{"formula": "Zn2Ge2As3P", "sg": "C2", "case": "holes", "xc": "HSE06 with spin–orbit coupling", "(S²σ/τ)_max at room temperature [×10¹⁰ W/(m K² s)]": 8.4, "(S²σ/τ)_max at T = 600 K [×10¹⁰ W/(m K² s)]": 30, "(S²σ/τ)_max at T = 900 K [×10¹⁰ W/(m K² s)]": 60}
{"formula": "TiAsTe", "sg": "Immm", "case": "electrons", "xc": "r2SCAN with spin–orbit coupling", "remark": "The undoped crystal's own electrons and holes change the coefficient by 10 μV/K or more up to 10²⁰ per cm³ at 300 K, up to 10²¹ at 600 K and up to 10²¹ at 900 K, and the second set's often at heavier doping and lower temperature too. Those values, of which some even have their sign reversed, hang on the overlap, and on giving electrons and holes the same relaxation time. r2SCAN can close a real gap. HSE06 gives these bands no gap", "(S²σ/τ)_max at room temperature [×10¹⁰ W/(m K² s)]": 14, "(S²σ/τ)_max at T = 600 K [×10¹⁰ W/(m K² s)]": 30, "(S²σ/τ)_max at T = 900 K [×10¹⁰ W/(m K² s)]": 37}
{"formula": "orthorhombic Al₂TiO₅", "sg": "Cmc2₁", "xc": "r²SCAN", "remark": "signs depend on the cell's orientation", "ionic Pockels coefficient r51 [pm/V]": -1.91, "ionic Pockels coefficient r33 [pm/V]": -2.26, "ionic Pockels coefficient r42 [pm/V]": -1.00, "ionic Pockels coefficient r13 [pm/V]": 0.21, "ionic Pockels coefficient r23 [pm/V]": -0.43}
{"formula": "monoclinic Cd₂OS", "sg": "Cm", "xc": "r²SCAN", "minimum cadmium–oxygen bond distance d_min [Å]": 2.18, "minimum cadmium–sulfur bond distance d_min [Å]": 2.52}
{"formula": "cubic Pr₂Sn₂O₇", "sg": "Fd-3m", "xc": "r²SCAN", "mean longitudinal optical phonon energy [meV]": 61}
{"formula": "monoclinic Mg₂NiTa₂O₈", "sg": "C2/c", "case": "at 300 K", "xc": "r2SCAN+U", "cubic anharmonic force as a percentage of the harmonic force at classical thermal displacements": 15, "four-phonon scattering as a percentage of all scattering of heat-carrying phonons": 5, "coherence contribution to lattice thermal conductivity in percent": 10}
{"formula": "monoclinic Sc₂Se₃", "sg": "C2/m", "xc": "HSE06 with spin–orbit coupling", "σ/τ (undoped, 600 K) [×10¹⁸ per Ω m s]": 3.3e-05, "σ/τ (undoped, 900 K) [×10¹⁸ per Ω m s]": 0.0036}
{"formula": "orthorhombic La₂OS₂", "sg": "Pnma", "case": "at 300 K", "xc": "r²SCAN", "cubic anharmonic force as a percentage of the harmonic force at classical thermal displacements": 16, "four-phonon scattering as a percentage of all scattering of heat-carrying phonons": 5, "coherence contribution to lattice thermal conductivity in percent": 5}